Computed values

According to HSE06, HfRe₃S₄Te₄ (R3m, no. 160) has an average DOS within approximately ±0.4 eV of the Fermi level of 0.314 states/eV per atom.
At the PET-MAD-S 1.6 (machine-learned potential) level, the (100) surface of SrAg2SbAs (P4/nmm) (4.6 Å film) shows a surface energy γ of 0.6 J/m².
At the HSE06 level, the (001) surface of Co2Ni (I41/amd) (10.3 Å film) shows an average DOS within approximately ±0.2 eV of the Fermi level of 0.325 states/eV per atom and a largest on-site spin moment of 2.137 μB.
At the PBEsol level, indium at the cadmium position (In_Cd) (next to 2 S and 2 Se) in Cd₃ZnS₃Se (Amm2, no. 38) (1 in 12) shows an energy of substitution of 0.7 eV.
According to HISS, iodine at the bromine position (I_Br) (site 1 of 2) in Na₂PbMnBr₆ (R3, no. 146) (1 in 18) has a calculated max. energy gap near E_F of 4.196 eV, a calculated E_LUMO − E_HOMO of 4.196 eV, a net spin magnetization integrated over the cell of 15 μB and a largest on-site spin moment of 4.707 μB.
At the PBEsol level, the neutral germanium vacancy (V_Ge) in SnGe₂SiO₈ (Cmmm, no. 65) (24-atom cell) shows a calculated max. energy gap near E_F of 1.927 eV and a calculated E_LUMO − E_HOMO of 0.000 eV.
According to PBEsol, a neutral Ni vacancy (11-fold site) in Ta2Ni5 (C2/c) (28-atom cell) has an average DOS within approximately ±0.4 eV of the Fermi level of 0.859 states/eV per atom.
At the rev-vdW-DF2 level, Mg2ZnN2 (C2/m) (remark: doubtful: it includes the strain energy of another functional's geometry) shows an enthalpy of formation of -0.5 eV/atom.